Simulation summary

formula & symmetry & method & result \\
\hline
antiferroelectric sodium cyanide & Pmmn & r2SCAN & average Bader volume per Na atom 9.1 Å³; average Bader volume per C atom 16.4 Å³; average Bader volume per N atom 21.7 Å³ \\
Fr2TlGaF6 & Fm-3m & r2SCAN & V/N 20 Å³/atom \\